Relaxed structures from a DFT study of the etch step (*N)2TiF2 + HF(g) → (*N)TiF3 + *NH (HF breaking the Ti-N back bond; once the site has reacted with 1 HF; Ti in place of the reacting Si atom; the site also has a dative bond to *NH2) on β-Si3N4(0001) with 6.0 NH2 and 6.0 NH per nm²

They can include metastable forms, forms that only their symmetry keeps from distorting, and reference structures, such as a clean host or a free molecule. Many lattices were held, and may come from another functional. Learned potentials proposed many of the starting structures, and made any amorphous part.

A slab (3 F, 45 H, 68 N, 44 Si and 1 Ti atoms), relaxed in r2SCAN+rVV10 with the first 60 atoms held:
161
Lattice="13.1581 0 0 -6.5791 11.3953 0 0 0 25" pbc="T T F"
H 10.907 0.976 6
H 6.859 1.361 6
H 1.971 1.461 6
H 4.328 4.775 6
H 0.28 5.159 6
H 8.55 5.26 6
H -2.251 8.573 6
H 6.859 8.958 6
H 1.971 9.058 6
H 4.546 1.866 6.36
H -0.657 2.727 6.36
H 9.269 3.005 6.359
H -2.033 5.664 6.36
H 5.922 6.525 6.36
H 2.689 6.803 6.359
H 4.546 9.463 6.36
H -0.657 10.323 6.36
H -3.89 10.602 6.359
N 8.772 0 7.197
Si 10.487 0.212 7.197
Si 7.731 1.379 7.197
Si 1.52 2.207 7.197
N -0.203 2.392 7.197
N 4.609 2.426 7.197
N 8.752 2.779 7.197
N 2.193 3.798 7.197
Si 3.908 4.011 7.197
Si 1.152 5.177 7.197
Si 8.099 6.006 7.197
N -1.97 6.225 7.197
N 6.376 6.191 7.197
N 2.173 6.577 7.197
N -4.386 7.597 7.197
Si -2.672 7.809 7.197
Si 7.731 8.975 7.197
Si 1.52 9.804 7.197
N -0.203 9.989 7.197
N 4.609 10.023 7.197
N -4.406 10.375 7.197
N 4.386 0 8.649
N 10.985 1.02 8.649
N 1.97 1.372 8.649
N 6.783 1.406 8.649
Si 5.059 1.591 8.649
Si -1.152 2.42 8.649
Si 9.251 3.586 8.649
N -2.193 3.799 8.649
N 4.406 4.818 8.649
N 0.203 5.205 8.649
N 8.549 5.171 8.649
Si -1.52 5.389 8.649
Si 5.427 6.218 8.649
Si 2.672 7.384 8.649
N 4.386 7.597 8.649
N -2.173 8.617 8.649
N 1.97 8.969 8.649
N 6.782 9.003 8.649
Si 5.059 9.188 8.649
Si -1.152 10.017 8.649
Si -3.908 11.183 8.649
Si 10.503 0.197 10.109
Si 7.747 1.379 10.087
Si 1.51 2.2 10.13
N -0.222 2.401 10.105
N 4.619 2.419 10.087
N 8.751 2.793 10.093
N 2.193 3.791 10.138
Si 3.91 4.003 10.103
Si 1.159 5.18 10.105
Si 8.076 6.006 10.102
N -1.947 6.228 10.089
N 6.352 6.183 10.099
N 2.175 6.588 10.094
N 8.77 7.588 10.12
Si -2.671 7.803 10.099
Si 7.737 8.974 10.099
Si 1.515 9.801 10.102
N -0.212 9.989 10.095
N 4.627 10.011 10.097
N -4.383 10.359 10.084
N 2.205 11.392 10.12
N 6.802 1.388 11.533
Si 5.088 1.591 11.535
Si -1.218 2.44 11.519
Si 9.219 3.623 11.546
Si -1.502 5.403 11.547
Si -1.164 10.008 11.548
Si -3.897 11.171 11.533
N 4.393 0.007 11.629
N 10.995 1 11.577
N 1.935 1.327 11.557
N 10.931 3.832 11.601
N 4.377 4.811 11.559
N 0.217 5.178 11.566
N 8.514 5.191 11.562
Si 5.407 6.199 11.564
Si 2.669 7.395 11.556
N 4.387 7.596 11.646
N -2.191 8.617 11.552
N 1.966 8.972 11.553
N 6.804 9.014 11.555
Si 5.085 9.178 11.555
N 4.638 2.489 12.904
N 8.73 2.731 12.917
N 6.412 6.214 12.948
N -2.013 6.268 12.928
N 2.176 6.505 12.934
N -0.156 9.984 12.923
N 4.589 10.047 12.934
N -4.428 10.369 12.946
Si 10.469 0.195 13.049
Si 7.741 1.346 12.978
N -0.314 2.515 13.014
Si 3.878 4.013 13.026
Si 1.168 5.129 13.03
Si 8.107 6.024 13.032
Si -2.693 7.834 13.016
Si 7.717 8.989 13.033
Si 1.535 9.787 13.024
N 2.181 11.381 13.137
N -4.395 7.621 13.167
N 2.17 3.735 13.254
Ti 1.66 1.856 13.395
H -0.405 3.448 13.447
H 4.322 1.864 13.646
H -2.443 5.634 13.604
H 2.929 6.474 13.624
H 6.055 6.875 13.639
H -0.882 1.952 13.672
H 9.332 2.878 13.721
H 4.27 9.412 13.664
H -3.823 10.528 13.747
H -0.702 10.088 13.771
H 6.135 2.201 14.434
N 4.322 4.905 14.437
N 0.125 5.071 14.402
N 8.704 5.232 14.441
N 6.733 8.912 14.447
N 2.063 8.988 14.444
N 10.961 0.951 14.502
F 3.029 1.279 14.533
N 6.871 1.499 14.502
H -0.565 5.796 14.536
N -2.192 8.666 14.458
H 5.302 5.106 14.582
H 1.81 8.031 14.633
F 0.632 0.915 14.654
H 6.206 9.748 14.664
H 8.402 4.318 14.75
H -1.267 8.449 14.809
H 6.452 0.647 14.861
H 11.833 0.703 14.955
H 10.292 1.38 15.132
H 8.835 5.838 15.239
H -2.858 8.62 15.218
H 3.883 4.575 15.287
H 0.529 4.745 15.268
H 7.242 8.609 15.269
H 2.209 9.541 15.275
H 7.907 2.007 15.398
F 8.704 2.426 15.901

A slab (2 F, 44 H, 68 N, 44 Si and 1 Ti atoms), relaxed in r2SCAN+rVV10 with the first 60 atoms held:
159
Lattice="13.1581 0 0 -6.5791 11.3953 0 0 0 25" pbc="T T F"
H 10.907 0.976 6
H 6.859 1.361 6
H 1.971 1.461 6
H 4.328 4.775 6
H 0.28 5.159 6
H 8.55 5.26 6
H -2.251 8.573 6
H 6.859 8.958 6
H 1.971 9.058 6
H 4.546 1.866 6.36
H -0.657 2.727 6.36
H 9.269 3.005 6.359
H -2.033 5.664 6.36
H 5.922 6.525 6.36
H 2.689 6.803 6.359
H 4.546 9.463 6.36
H -0.657 10.323 6.36
H -3.89 10.602 6.359
N 8.772 0 7.197
Si 10.487 0.212 7.197
Si 7.731 1.379 7.197
Si 1.52 2.207 7.197
N -0.203 2.392 7.197
N 4.609 2.426 7.197
N 8.752 2.779 7.197
N 2.193 3.798 7.197
Si 3.908 4.011 7.197
Si 1.152 5.177 7.197
Si 8.099 6.006 7.197
N -1.97 6.225 7.197
N 6.376 6.191 7.197
N 2.173 6.577 7.197
N -4.386 7.597 7.197
Si -2.672 7.809 7.197
Si 7.731 8.975 7.197
Si 1.52 9.804 7.197
N -0.203 9.989 7.197
N 4.609 10.023 7.197
N -4.406 10.375 7.197
N 4.386 0 8.649
N 10.985 1.02 8.649
N 1.97 1.372 8.649
N 6.783 1.406 8.649
Si 5.059 1.591 8.649
Si -1.152 2.42 8.649
Si 9.251 3.586 8.649
N -2.193 3.799 8.649
N 4.406 4.818 8.649
N 0.203 5.205 8.649
N 8.549 5.171 8.649
Si -1.52 5.389 8.649
Si 5.427 6.218 8.649
Si 2.672 7.384 8.649
N 4.386 7.597 8.649
N -2.173 8.617 8.649
N 1.97 8.969 8.649
N 6.782 9.003 8.649
Si 5.059 9.188 8.649
Si -1.152 10.017 8.649
Si -3.908 11.183 8.649
Si 10.502 0.197 10.108
Si 7.744 1.382 10.096
Si 1.512 2.199 10.13
N -0.221 2.402 10.105
N 4.619 2.417 10.089
N 8.753 2.793 10.092
N 2.193 3.791 10.138
Si 3.91 4.001 10.104
Si 1.158 5.18 10.104
Si 8.075 6.007 10.1
N -1.951 6.226 10.088
N 6.351 6.185 10.098
N 2.174 6.587 10.093
N 8.77 7.589 10.125
Si -2.669 7.803 10.1
Si 7.739 8.977 10.1
Si 1.51 9.802 10.103
N -0.213 9.987 10.091
N 4.626 10.011 10.096
N -4.378 10.359 10.082
N 2.204 11.392 10.129
N 6.808 1.407 11.546
Si 5.091 1.592 11.54
Si -1.214 2.444 11.517
Si 9.218 3.621 11.545
Si -1.506 5.405 11.547
Si -3.889 11.171 11.532
N 4.402 0.004 11.63
N 11.001 1 11.58
N 1.936 1.323 11.554
N 10.93 3.831 11.6
N 4.377 4.808 11.561
N 0.214 5.183 11.564
N 8.508 5.188 11.56
Si 5.403 6.199 11.561
Si 2.668 7.394 11.554
N 4.385 7.597 11.639
N -2.177 8.61 11.552
N 1.95 8.967 11.556
N 6.806 9.025 11.558
Si 5.086 9.177 11.553
Si -1.157 10.005 11.552
N 4.618 2.483 12.903
N 8.749 2.727 12.926
N 6.408 6.23 12.944
N -2.028 6.265 12.924
N 2.181 6.505 12.931
N -0.16 10.003 12.936
N 4.575 10.04 12.93
Si 10.462 0.19 13.035
Si 7.721 1.362 13.015
N -0.307 2.537 13.012
Si 3.869 4.007 13.027
Si 1.167 5.134 13.025
Si 8.103 6.037 13.018
Si -2.686 7.842 13.022
Si 7.726 9 13.035
Si 1.533 9.795 13.021
N -4.409 10.376 12.951
N 2.16 3.738 13.247
N -4.392 7.624 13.177
N 2.18 11.391 13.165
Ti 1.669 1.848 13.397
H -0.402 3.476 13.429
H -2.432 5.631 13.614
H 2.934 6.468 13.62
H 6.061 6.908 13.624
H 4.227 9.404 13.647
H -0.519 10.658 13.63
H 4.375 1.864 13.673
H -0.864 1.991 13.68
H 9.447 2.81 13.66
H -3.716 10.411 13.697
N 6.75 1.305 14.436
N 4.318 4.905 14.433
N 0.121 5.096 14.399
N 8.665 5.194 14.424
N -2.236 8.717 14.433
N 6.731 8.922 14.444
N 2.096 8.972 14.425
N 10.951 0.972 14.497
H -0.531 5.856 14.532
F 0.593 0.873 14.602
F 2.988 1.372 14.612
H 8.263 4.281 14.594
H 5.299 5.118 14.558
H 1.79 8.023 14.589
H -1.26 8.905 14.608
H 6.184 9.754 14.626
H 6.117 2.061 14.651
H 11.846 0.734 14.915
H 10.242 1.12 15.199
H 7.193 0.939 15.266
H 3.897 4.565 15.289
H 0.542 4.788 15.265
H 8.646 5.752 15.268
H -2.739 8.491 15.279
H 7.267 8.689 15.272
H 2.121 9.515 15.276
